melt-quenched amorphous InGaZnO₄ (quench rate 270 K/ps), Ga atom (bonded to 4 O; 2.99 Å from the defect) at an O vacancy (charge +2; the missing O was bonded to 1 In and 2 Ga; nearest metals Ga at 2.0 Å, In at 2.1 Å, In at 2.8 Å, Ga at 3.0 Å and Ga at 3.1 Å) | r2SCAN (remark: such values missed their lab check; a learned potential made the glass; the sign means little, as η is near 1) | ⁷¹Ga C_Q 18.5 MHz | EFG tensor asymmetry 0.96
amorphous Ga-Zn-O with Ga:Zn = 1:2, Ga atom (bonded to 5 O; 2.73 Å from the defect) at interstitial H (charge +1; as a hydroxyl; nearest metals Ga at 2.4 Å, Zn at 2.5 Å, Zn at 2.5 Å, Zn at 2.7 Å and Zn at 2.7 Å) | HSE06 on r2SCAN geometries (remark: such values missed their lab check; a learned potential made the glass; includes a lasting rearrangement of the glass) | ⁷¹Ga C_Q 17.5 MHz
amorphous Ga-Zn-O with Ga:Zn = 2:1, Ga atom (bonded to 4 O; 3.17 Å from the defect) at interstitial H (charge -1; as a hydroxyl; nearest metals Ga at 2.5 Å, Zn at 2.5 Å, Zn at 2.5 Å, Ga at 3.0 Å and Ga at 3.0 Å) | r2SCAN (remark: such values missed their lab check; a learned potential made the glass; metals trap two of the electrons; includes a lasting rearrangement of the glass) | ⁷¹Ga C_Q 33.0 MHz | EFG tensor asymmetry 0.34
amorphous Ga-Zn oxide (Ga:Zn = 5:1), Ga atom (neighbours O at 1.90, 1.93, 2.00 and 2.08 Å; H at 1.63 Å; nearest metal Ga at 2.85 Å; 1.63 Å from the defect) at interstitial H (charge -1; as H on metal; nearest metals Ga at 1.6 Å, Ga at 1.6 Å, Ga at 2.9 Å, Ga at 3.0 Å and Ga at 3.3 Å) | r2SCAN (remark: such values missed their lab check; a learned potential made the glass; usually not the lowest form at this charge) | ⁷¹Ga C_Q -21.7 MHz | EFG tensor asymmetry 0.64
amorphous oxide with a metal composition of In:Ga:Zn = 1:4:1, Ga atom (bonded to 4 O; 3.47 Å from the defect) at an O vacancy (charge 0; the missing O was bonded to 3 Ga; nearest metals Ga at 1.5 Å, Ga at 1.7 Å, Ga at 2.5 Å, Ga at 3.3 Å and Ga at 3.5 Å) | HSE06 on r2SCAN geometries (remark: such values missed their lab check; a learned potential made the glass) | ⁷¹Ga C_Q 13.6 MHz
amorphous In-Ga-O with In:Ga = 1:2, Ga atom (with a share of the trapped electrons; neighbours O at 1.89, 1.92 and 2.04 Å; nearest metal Ga at 2.41 Å; 1.59 Å from the defect) at an O vacancy (charge 0; the missing O was bonded to 3 Ga; nearest metals Ga at 1.6 Å, Ga at 2.0 Å, Ga at 2.1 Å, In at 3.3 Å and Ga at 3.4 Å) | r2SCAN (remark: such values missed their lab check; a learned potential made the glass; includes a lasting rearrangement of the glass) | ⁷¹Ga C_Q -28.5 MHz | EFG tensor asymmetry 0.61
amorphous In-Ga-O with In:Ga = 1:5, Ga atom (bonded to 5 O; 3.60 Å from the defect) at an O vacancy with one H 2.2 Å away (charge -1; as H on metal; the missing O was bonded to 3 Ga; the metals nearest to the vacant site are Ga at 1.5 Å, Ga at 1.6 Å, Ga at 2.2 Å, In at 3.2 Å and Ga at 3.4 Å) | HSE06 on r2SCAN geometries (remark: such values missed their lab check; a learned potential made the glass; metals trap two of the electrons, and in HSE06 such forms are almost never as stable as charge +1; the sign means little, as η is near 1) | ⁷¹Ga C_Q 12.8 MHz
amorphous Ga-Zn oxide (Ga:Zn = 1:1), Ga atom (bonded to 5 O; to 6 O without the defect; 3.50 Å from the defect) at interstitial H (charge -1; as a hydroxyl; nearest metals Zn at 2.2 Å, Zn at 2.5 Å, Ga at 2.7 Å, Ga at 2.8 Å and Ga at 3.0 Å) | LAK on r2SCAN geometries (remark: such values missed their lab check; a learned potential made the glass; metals trap two of the electrons) | ⁷¹Ga C_Q 15.1 MHz
amorphous oxide with a metal composition of In:Ga:Zn = 2:3:1, Ga atom (bonded to 4 O; 3.70 Å from the defect) at interstitial H (charge +1; as a hydroxyl; nearest metals Ga at 2.5 Å, In at 2.7 Å, In at 2.9 Å, Zn at 3.1 Å and Ga at 3.1 Å) | HSE06 on r2SCAN geometries (remark: such values missed their lab check; a learned potential made the glass) | ⁷¹Ga C_Q -14.2 MHz
amorphous In-Ga-O with In:Ga = 1:1, Ga atom (bonded to 4 O; to 5 O without the defect; 3.95 Å from the defect) at interstitial H (charge -1; as a hydroxyl; nearest metals Ga at 2.3 Å, Ga at 2.6 Å, In at 2.6 Å, Ga at 2.7 Å and In at 2.7 Å) | LAK on r2SCAN geometries (remark: such values missed their lab check; a learned potential made the glass; metals trap two of the electrons, and in HSE06 such forms are almost never as stable as charge +1; includes a lasting rearrangement of the glass) | ⁷¹Ga C_Q -20.3 MHz
amorphous Ga2O3, Ga atom (bonded to 5 O at 1.90 to 2.00 Å), defect-free, quenched sample 6 | HSE06 on r2SCAN geometries (remark: such values missed their lab check; a learned potential made the glass) | ⁷¹Ga C_Q 22.9 MHz
amorphous oxide with a metal composition of In:Ga:Zn = 1:2:1, Ga atom (bonded to 4 O at 1.81 to 1.90 Å), undefected host, quenched structure no. 5 | r2SCAN (remark: such values missed their lab check; a learned potential made the glass) | ⁷¹Ga C_Q 24.8 MHz | EFG tensor asymmetry 0.61
amorphous oxide with a metal composition of In:Ga:Zn = 3:2:1, Ga atom (bonded to 4 O at 1.80 to 1.89 Å), undefected host, quenched structure no. 6 | r2SCAN (remark: such values missed their lab check; a learned potential made the glass) | ⁷¹Ga C_Q 20.6 MHz | EFG tensor asymmetry 0.52
amorphous In-Ga-O with In:Ga = 3:1, Ga atom (bonded to 4 O; 3.77 Å from the defect) at an O vacancy holding one H (charge -1; as H on metal; the missing O was bonded to 2 In and 2 Ga; nearest metals Ga at 1.8 Å, In at 2.3 Å, In at 2.6 Å, Ga at 3.4 Å and Ga at 3.5 Å) | LAK on r2SCAN geometries (remark: such values missed their lab check; a learned potential made the glass; the structure isn't a minimum in HSE06; it may ionize in a larger cell; metals trap two of the electrons, and in HSE06 such forms are almost never as stable as charge +1; includes a lasting rearrangement of the glass) | ⁷¹Ga C_Q -10.7 MHz